Computed values

Crystal & Space group & Method & States at the Fermi level [per eV per atom] \\
\hline
Mn3As2 & C2/m & r²SCAN & 0.30 \\